Calculated properties

Q: What does HSE06 hybrid DFT give for Al4GeO8 (space group C2/m, no. 12)?
A: The theoretical VBM–CBM gap is 5.99 eV.

Task: estimate the HSE06 hybrid DFT result for RbBa2Ni5Ge5 (space group P4/nmm, no. 129).
Answer: theoretical VBM–CBM gap 0.00 eV